formula  symmetry  method  computed smallest direct gap [eV]
SnSe7  C2, monoclinic  r²SCAN+rVV10  1.45
Fe3O4  C2/m, monoclinic  r²SCAN+U  1.07